Rh_2 on clean RuAl(110) (lowest-energy geometry found, no chemical reaction with the support) was studied in DFT (PBEsol) (remark: the same calculation in r2SCAN+rVV10 missed its lab check), where its energy gain per atom on clustering of isolated adatoms (positive if clustering is favourable) equals 0.17 eV, its single-atom removal energy, referenced to an isolated adatom on the surface equals 0.34 eV, its energy per atom relative to the bulk metal equals 0.79 eV and its cluster binding energy per atom with respect to atoms in vacuum (> 0 if bound) equals 5.89 eV.

CH2CHCHCH adspecies on the Al termination of CuAl2(001) (theta phase) was studied in r2SCAN+rVV10//rev-vdW-DF2 (remark: the same calculation in rev-vdW-DF2 missed its lab check), where its formation energy (reference species: CH4(g), H2(g)) equals 3.99 eV.

Within r2SCAN+SOC + Boltzmann transport with a constant mean free path, tetragonal Ta5As4 [#87] (at the r2SCAN equilibrium geometry) (remark: the same calculation in r2SCAN missed its lab check; so anisotropic that a polycrystal's value can lie far from the mean) is found to have an ordinary RH at 295 K (H ∥ a, low-field limit, negative if electron-like) of 0.777 ×10⁻¹⁰ m³/C, an ordinary weak-field Hall coefficient at 295 K with the field along the c axis (negative for electron-like carriers) of -25.1 ×10⁻¹⁰ m³/C and an ordinary RH at 295 K (low-field limit, directional average, negative if electron-like) of -7.85 ×10⁻¹⁰ m³/C.

the reaction cyclo[CCHCH(O)CHCHCH]* + O* → cyclo[CCCH(O)CHCHCH]* + OH* on Ir(211) was studied in r2SCAN+rVV10//rev-vdW-DF2 (remark: the same calculation in rev-vdW-DF2 missed its lab check), where its activation barrier with respect to the separately adsorbed reactants equals 1.59 eV.

Within transition-state theory on rev-vdW-DF2//r2SCAN+rVV10, the reaction HfCp(NMe2)3 → C11H22HfN3* + H* (by C-H scission; HfCp(NMe2)3 = (cyclopentadienyl)tris(dimethylamido)hafnium) at a full inhibitor layer of pyridine (bound by pyridine → pyridine*; 2.5 per nm²), less one molecule per cell, on pristine Ru(0001) (1.57 nm² periodic slab, gas held at 10 Pa) (remark: not checked against measurements; with estimated vibrations) is found to have an activation energy for reaction out of the adsorbed state from the Arrhenius equation at 250 °C of 0.63 eV, a log10[k(250 °C)/s⁻¹] for the adsorbed precursor state reacting of 7.1, a lg(k_rev/s⁻¹), T = 250 °C of 5.5 and a log10 of the reactive sticking probability at 250 °C of -0.2.

A suspended 0.42 nm diameter [100]-oriented nanowire of cubic CoSi2 [#225] (modeled as a periodic Co2Si4 cell of 6 atoms) was studied in RPBE on rescaled r2SCAN geometries (remark: this method missed its lab check on elements' work functions), where its electron work function equals 4.28 eV.

The Va_{O}–Va_{O} center in α-quartz SiO2 [#154] (charge -1, spin 1/2, about C2 symmetry, nucleus: O with 2 Si at 1.61 Å, 3.67 Å from the atom with the most spin, mean of 2 alike) was studied in r2SCAN on HSE06 geometries (remark: in a test radical the isotropic part was over 25% off the all-electron value), where its ¹⁷O hyperfine coupling (Axx + Ayy + Azz)/3 equals -7.02 MHz and its anisotropic ¹⁷O hyperfine coupling constant b (A∥ = a + 2b) equals -0.75 MHz.

Within r2SCAN+rVV10, Mo(C6H6)2 adsorbed on the clean Cu2O(111) surface (molecularly adsorbed at 0.81 per nm²) (remark: at best metastable, as a reacted form is lower in r2SCAN+rVV10) is found to have a Bader net charge on the adsorbed molecule or its fragments of 0.08 e and an adsorption-induced vacuum level shift of -1.11 eV.